DFT results

With GW (G0W0 from PBE), we obtain for HfPtS<sub>2</sub>Se<sub>2</sub> [P2/m] (under +1.12% shear between [001] and [010]) a computed VBM–CBM gap of 1.2 eV.
With rSCAN, we obtain for Ge<sub>6</sub>Si<sub>5</sub>C [P3m1] (remark: doubtful: the cell isn't fully relaxed) a computed VBM–CBM gap of 0.0 eV.